rev-vdW-DF2 gives subsurface interstitial B under the Si-terminated MnP-type RhSi(011) surface (axes b < a < c, 1.3 B atoms/nm², most stable site 2.15 to 4.3 Å deep) a height of B above the clean surface's top atoms of -4.37 Å, a distance from B to the nearest Si of 2.13 Å, a distance from B to the nearest Rh of 2.15 Å and a Bader charge of B of -0.30 e.